DFT results

According to Meep, on r²SCAN, orthorhombic ordered W0.5Mo0.5 (Cmmm, #65) has a dense L/S contrast of the mask of 90.4 % and a reticle-induced offset in best focus between two pitches of 12.5 nm.